triclinic CsKSb2SSe3 [P1] was studied in r²SCAN, where its ΔE_f equals -0.82 eV/atom.